Simulation summary

Formula  Space group  System  Functional  Isotropic ¹⁷O hyperfine coupling a [MHz]  Axial ¹⁷O hyperfine coupling b (A∥ = a + 2b) [MHz]  Quadrupole coupling eQVzz/h of ¹⁷O [MHz]  Field-gradient asymmetry η  Net spin on the atom (in its Voronoi cell) [electrons]  Net p spin on the atom (in its PAW sphere) [electrons]
monoclinic HfO2  P21/c  F on O's site next to Ti on Hf's site, charge -1, spin 1, on the O site with 3 Hf at a mean 2.08 Å, about C1 symmetry, nucleus: O with 3 Hf at 2.09 to 2.21 Å and 1 Ti at 2.24 Å, 2.24 Å from the atom with the most spin  HSE  1.18  -1.26  0.32  0.78  0.040  0.005